Computed values

Within HSE06, an O vacancy near the interface of orthorhombic HfO2(100) on amorphous Al2O3 (5.8 Å deep on the o-HfO2 side of interface 2, site bound to 3 Hf) (remark: one site in one model; this method missed its lab check) is found to have a Franck–Condon level for the +2 → +1 charge change, measured up from the VBM of orthorhombic HfO2 of 4.95 eV, an E_rel (q: +2 → +1, after the vertical transition) of 1.27 eV, a Franck–Condon level for the +1 → +2 charge change, measured up from the VBM of orthorhombic HfO2 of 2.42 eV, an E_rel (q: +1 → +2, after the vertical transition) of 1.27 eV and a mass-weighted displacement ΔQ between charge states +2 and +1 of 4.1 amu^½ Å.